| Compound | System | Functional | Remark | Transition level above valence band of 4H-SiC (+1/0) [eV] |
|---|---|---|---|---|
| interstitial C near the interface of SiO2 on 4H-SiC(1-100) | 1.1 Å into the amorphous SiO2 from interface 1, bonded to 1 C + 1 O at charge +2, bonded to 1 O + 2 Si at charge -2 | HISS | one site in one model; the same calculation in HSE06 missed its lab check | 1.88 |